Simulation summary

Na2CoSi4O10 (P-1, no. 2)
functional: r2SCAN+U
theoretical lowest direct bandgap: 3.71 eV